Computed values

(010)-oriented monoclinic ScInAl2N4 surface [C2/m], film 6.1 angstroms in thickness / r2SCAN meta-GGA / electron affinity (EA): 3.49 eV
ScPdAu4 [C2/m] / PET-OMAD-S (machine-learned potential) (remark: without LO-TO splitting) / highest phonon wavenumber at q = 0 (without LO–TO splitting): 218 cm-1
tetragonal FeGa4Al [I4/mcm] / GGA-PBEsol / near-Fermi-level density of states (DOS, window half-width ≈ 0.4 eV): 0.600 states/eV per atom / near-E_F spin polarization: -14.47 % / highest spin magnetic moment among all atomic sites: 0.442 μB
hexagonal GeC [P63/mmc], He_{i}^× defect, 36-atom host supercell / evGW0@PBEsol / calculated widest DOS gap near the Fermi level E_F: 0.293 eV / calculated electronic gap between occupied and empty levels: 0.293 eV
LaY4Al5 [P4/mmm], (101) surface, 10.6 Å film / HSE03+SOC / calculated bandgap energy: 0.00 eV
VSn, film with its surfaces parallel to the (10-11) planes, roughly 8 Å in thickness, outermost Sn sites occupied by In / GGA-PBEsol / avg. NN distance r_NN: 2.574 Å / vertical distance between the top and bottom atoms: 6.093 Å / distance from a substituted site to the nearest host atom in the film: 2.791 Å
TaSn2S2Se4 [P3m1], neutral Ta vacancy, 36-atom cell, from the pure elements / SCAN+rVV10 (remark: doubtful: it includes the strain energy of another functional's geometry) / E_form: 2.67 eV
Mn2FeGe, (110) film, about 8 Å thick / r2SCAN meta-GGA / near-Fermi-level density of states (DOS, window half-width ≈ 0.2 eV): 0.681 states/eV per atom / near-E_F spin polarization: 5.10 % / highest spin magnetic moment among all atomic sites: 3.531 μB
(11-20)-oriented hexagonal PtPd surface [P-6m2], film 9.5 angstroms in thickness / DFT-LDA (remark: doubtful: it includes the strain energy of another functional's geometry) / surface energy: 2.45 J m-2
triclinic In7PAs4Sb2 [P1], As_{Sb}^× defect (site 1 of 2), 28-atom host supercell / HSE06 hybrid DFT / calculated electronic gap between occupied and empty levels: 0.104 eV
tetragonal LiCaUF8 [I-4] / HSE06 hybrid DFT (remark: doubtful) / calculated widest DOS gap near the Fermi level E_F: 3.480 eV
orthorhombic Al4NP2As [Pmm2], Va_{P}^× defect (site 2 of 2), 32-atom host supercell / HLE17 / calculated widest DOS gap near the Fermi level E_F: 0.613 eV / calculated electronic gap between occupied and empty levels: 0.613 eV
orthorhombic Al4GaNP4 [Imm2] / PET-MAD-S 1.6 (machine-learned potential) / formation enthalpy: -0.68 eV/atom
(110)-oriented tetragonal CoPt4 surface [I4/m], film 4.3 angstroms in thickness / r2SCAN meta-GGA / E_vac − E_F: 5.52 eV
trigonal TlNiGaF6 [P312], Tl_{i}^× defect, 27-atom host supercell / r2SCAN meta-GGA / calculated widest DOS gap near the Fermi level E_F: 2.743 eV / calculated electronic gap between occupied and empty levels: 0.000 eV
orthorhombic NiPd3Au2Zn2 [Fmmm] / GGA-PBEsol / near-Fermi-level density of states (DOS, window half-width ≈ 0.4 eV): 0.780 states/eV per atom / near-E_F spin polarization: -19.70 % / isotropic shear modulus μ (Hill approximation): 51.83 GPa / VRH-averaged elastic modulus E: 141.6 GPa / highest Γ-point phonon frequency of the simulation cell: 246.6 cm-1 / highest spin magnetic moment among all atomic sites: 0.354 μB
(100)-oriented tetragonal AgZn2AlSe4 surface [I-42m], film 14.4 angstroms in thickness / TM (remark: doubtful: it includes the strain energy of another functional's geometry) / surface energy: 0.66 J m-2
L12 FePd3 [Pm-3m], Mn substituting for Pd, 1 in 24 / MACE-MPA-0 (machine-learned potential) / substitution energy E_sub: -0.05 eV
(100)-oriented tetragonal TaGa2Al surface [I4/mmm], film 7.6 angstroms in thickness / optB88-vdW (remark: doubtful: it includes the strain energy of another functional's geometry) / surface energy: 1.60 J m-2
rhombohedral Mg4Ag3 [R-3], Va_{Mg}^× defect (next to 7 Ag and 7 Mg), 28-atom host supercell / TM / near-Fermi-level density of states (DOS, window half-width ≈ 0.4 eV): 0.323 states/eV per atom
(100)-oriented tetragonal TiAu4 surface [I4/m], film 6.5 angstroms in thickness / r²SCAN+SOC (remark: doubtful: it includes the strain energy of another functional's geometry) / surface energy: 1.73 J m-2
monoclinic PtPdSi2 [P21/m] / GGA-PBEsol (remark: without LO-TO splitting) / highest phonon wavenumber at q = 0 (without LO–TO splitting): 394 cm-1
ScTiGe4 [Amm2], (010) surface, 7.5 Å film / GGA-PBEsol / surface energy: 1.64 J m-2
hexagonal NbMo3S2Se6 [P-6m2], I_{Se} defect (site 3 of 3), sublattice concentration 1/18 / HSE06+D3(BJ) / near-Fermi-level density of states (DOS, window half-width ≈ 0.4 eV): 0.251 states/eV per atom